First-principles data

HSE06 hybrid DFT predicts that a Te–vacancy defect pair (Te_As–Vac_Al) in cubic AlAs (lowest formation energy configuration for each q) (remark: it may have changed its form; not checked against measurements) has a change in formation energy at -2% biaxial strain in the (001) plane in the most favourable orientation (charge -1, Fermi level at the valence band top) of -166 meV.